Computed values

MS-B86bl run on Ba3Ti2S6 (I4/mmm) finished: net magnetic moment = 0.08 μB/atom
DFT (r2SCAN) run on Sr2SiF8 (C2/m), under uniaxial strain of +1% in the [001] direction finished: calculated smallest direct gap = 7.571 eV
DFT (r2SCAN) run on Ag4BaSb2 (R-3m) finished: lowest optical phonon at the zone centre (negative if imaginary) = 36.11 cm⁻¹
vdW-DF-C09 run on In (R-3m) finished: resistivity times mean free path, ρλ (along c) = 7.292 10⁻¹⁶ Ω m²
MACE-MPA-0 (machine-learned potential) run on AgTiB (Cmcm), +2.4% (100) biaxial strain (remark: without LO-TO splitting) finished: highest zone-center phonon frequency = 769 cm-1
DFT (r2SCAN) run on PtVTi2 (P4/mmm) finished: density = 9.367 g/cm³, mean distance to the nearest neighbour = 2.686 Å, lattice constant a = 3.118 Å, lattice constant c = 6.233 Å, mean distance from the Ti site to its 14 nearest neighbours = 2.879 Å
DFT (PBEsol) run on PbTa3 (P4/mmm) (remark: without LO-TO splitting) finished: highest zone-center phonon frequency = 184 cm-1
DFT (r2SCAN) run on ilmenite-type MgGeO3, under uniaxial strain of -2% in the [0001] direction finished: mean transverse strain = 0.346 %
DFT (r2SCAN) run on Au2MoTa (Pmmm) finished: formation energy = 0.12 eV/atom
DFT (PBEsol) run on AlPtHfLi (F-43m) finished: volume = 15.3 Å³/atom
hybrid DFT (HSE06) run on Pd4Ca2SiGeSb2 (Amm2) finished: formation energy = -0.84 eV/atom
DFT (PBEsol) run on In2Al5Sb7 (R3m) finished: bulk modulus = 50 GPa